Simulation summary

formula & symmetry & system & method & remark & computed band-gap energy [eV] & observed \\
\hline
monoclinic Br2 I4 Rb2 Tc1 (001) surface & C2/m & 12.6 Å thick layer & DFT-PBEsol & - & 0.00 & - \\
hexagonal Ag1 Au5 (10-10) surface & P-62m & 8.6 Å thick layer & DFT-HSE06 & - & 0.00 & - \\
La2GaAl5 & Amm2 & - & DFT-HSE06 & - & 0.00 & - \\
Sr2LaAg6 & - & (10-10) film, about 14 Å thick ({11-20} on the underlying hexagonal axes), with Cd for the outermost Ag & DFT-HSE06 & - & 0.00 & - \\
orthorhombic Cl3 Mn1 Tl1 & Pnma & - & PBEsol+DMFT & - & 3.47 & - \\
hexagonal Ga5 Sr1 (11-20) surface & P6/mmm & 4.6 Å thick layer & HSEsol & - & 0.00 & - \\
tetragonal Ba1 Ir1 Zr1 & P4/nmm & - & optB88-vdW & - & 0.00 & - \\
monoclinic Cd1 Cu2 S1 Se3 Si1 (010) surface & Cm & 4.0 Å thick layer & DFT-HSE06 & - & 2.68 & - \\
Mg4La2PtAg & Amm2 & (010) surface, 8.8 Å film & DFT-HSE06 & - & 0.00 & - \\
orthorhombic N2 Nb1 O1 Y1 & Pmc21 & - & HSE12+SOC & - & 3.65 & - \\
tetragonal Cu1 Ni1 Sc1 (110) surface & I4mm & 6.8 Å thick layer & DFT-HSE06 & - & 0.00 & - \\
tetragonal B1 Co3 & I-42m & - & DFT-r2SCAN & - & 0.00 & B1 Co3 (Pnma): band gap 0 eV (a metal, no gap) \\
orthorhombic In1 Pd1 Sr1 (001) surface & Pnma & 4.2 Å thick layer & DFT-HSE06 & - & 0.00 & - \\
rhombohedral Ni1 Pd5 (10-10) surface & R32 & 4.0 Å thick layer & DFT-r2SCAN & - & 0.00 & - \\
monoclinic Al1 As2 In2 Sb1 & C2/m & - & DFT-HSE06 & - & 0.00 & - \\
orthorhombic Bi1 H1 O6 Se2 & Cmc21 & two-dimensional structure, 3 layers thick & HSE12 & - & 3.86 & - \\
monoclinic Ir1 S4 Sn1 & P2/m & two-dimensional structure, 2 layers thick & r²SCAN-L & doubtful: the cells may differ in a second way, such as a distortion that only some of them made, so their differences needn't come from the stated change & 0.55 & - \\
Mg2HgZnTe4 & P3m1 & - & DFT-HSE06 & - & 1.35 & - \\
monoclinic Al3 Nb2 (100) surface & C2/m & 3.5 Å thick layer & MS1 & - & 0.00 & - \\
hexagonal Al1 Ca1 Mg1 (10-10) surface & P-62m & 6.8 Å thick layer & WC & - & 0.00 & - \\
monoclinic As1 Br1 S1 & P21/m & - & HSE06+D3 & - & 1.92 & As1 Br1 S1 (phase not stated): band gap 2.5 eV (thermal gap from conductivity, conductivity versus temperature) \\
trigonal Br6 Cs2 Ir1 Li1 & P-3m1 & - & HISS & - & 3.96 & - \\
CrSi2-type TaGe2 (11-20) surface & - & 9.1 Å thick layer & DFT-HSE06 & - & 0.00 & bulk TaGe2 (C40, P6222): band gap 0 eV (a metal, no gap) \\
monoclinic Fe1 Ni2 Pd8 & C2/m & - & DFT-PBEsol & - & 0.00 & - \\
tetragonal Ag2 Br1 Cl1 (110) surface & I-42d & 10.6 Å thick layer & HSEsol & - & 2.73 & - \\
cubic Ag1 Ba1 Pd1 Sr1 (110) surface & F-43m & 10.8 Å thick layer & MS1 & - & 0.00 & - \\
trigonal Sb2 Te1 Y3 (11-20) surface & P-3m1 & 8.6 Å thick layer & DFT-HSE06 & - & 0.00 & - \\
monoclinic Ag1 Bi2 F8 (110) surface & C2/m & 3.5 Å thick layer & DFT (LDA) & - & 0.00 & - \\
FrAsSe3 & P21 & - & DFT-HSE06 & - & 2.22 & - \\
tetragonal Ga2 La1 Pd2 (100) surface & P4/nmm & 8.8 Å thick layer & DFT-r2SCAN & - & 0.00 & - \\
tetragonal Ga1 La2 Pd1 (110) surface & P4/mmm & 5.1 Å thick layer & PBEsol+DMFT & - & 0.00 & - \\
Cu2CdSiS2Te2 & Fmm2 & (110) surface, 5.8 Å film & DFT-HSE06 & - & 2.07 & - \\